First-principles data

We ran GGA-PBEsol on a (100)-oriented surface of GaInPd2Ca (P4/nmm) (slab thickness = 6.5 Å) and found that its electronic DOS in a window of about ±0.2 eV centered on the Fermi energy is 0.421 states/eV per atom.

When a 2D slab of AlGeTe3 (Cmc21) (number of layers: 2) is calculated with rev-vdW-DF2, the cleavage energy is 0.30 J m-2.